First-principles data

Task: estimate the DFT-r2SCAN result for Nb2SnC MAX phase.
Answer: max. phonon frequency 622 1/cm, DOS-weighted average phonon frequency ωav 264 1/cm, Debye temperature from the mean lattice vibrational frequency 506 K, largest phonon DOS gap 263 1/cm, zero-point energy 49.0 meV/atom and cV(298 K) 0.267 J/(g K)
Measurements on Nb2SnC (P63/mmc) find a Debye temperature of 380 K (211 MAX phase, calorimetric).